At the r²SCAN level, tetragonal LiMg<sub>4</sub>RhF<sub>12</sub> (space group I4<sub>1</sub>md, no. 109) shows a bulk modulus of 96 GPa. According to r²SCAN, hexagonal titanium carbide (TiC) (space group P6<sub>3</sub>/mmc, no. 194) has a magnetic moment of 0.0 μB/atom. According to r²SCAN, a hexagonal Th<sub>2</sub>Cu<sub>3</sub>Ag(20-21) slab (space group P6/mmm, no. 191) has a work function of 3.5 eV. At the r²SCAN level, monoclinic sodium hafnate (Na<sub>2</sub>HfO<sub>3</sub>) (space group C2/m, no. 12) shows a density of 6.17 g/cm³, an energy above competing phases of -100 meV/atom and a cohesive energy of 5.69 eV/atom.